We ran DFT-HSE06 on W on the Zr site in tetragonal ZrSiO4 (zirconium silicate) (I4_1/amd) (remark: the carriers may be the host's own; a charge may not be stable) and found that its lowest stable net charge is -1 e. When P at an interstitial site in triclinic ordered GeSe0.25S0.75 (P-1) (ordered alloy) is calculated with DD-RSH-CAM (remark: a lower state may be missing; a further charge may be stable; this method missed its lab check), the lowest stable net charge is -1 e. We ran DFT-HSE06 on Ag at an interstitial site in tetragonal HfSiO4 (hafnium silicate) (I4_1/amd) (remark: a lower state may be missing; the carriers may be the host's own; a further charge may be stable; this method missed its lab check) and found that its lowest stable net charge is -1 e. We ran r²SCAN with HSE06 band edges on Re on the Zn site in cubic ordered ZnSe0.25S0.75 (P-43m) (ordered alloy) and found that its lowest stable net charge is -1 e.